First-principles data

- Nb<sub>2</sub>La<sub>2</sub>SrO<sub>9</sub> in No. 139: PBE0 computed electronic band gap 3.8 eV
- Ti<sub>3</sub>ZrO<sub>8</sub> in No. 6, uniaxially strained by +2.4% along [010]: r²SCAN computed electronic band gap 2.9 eV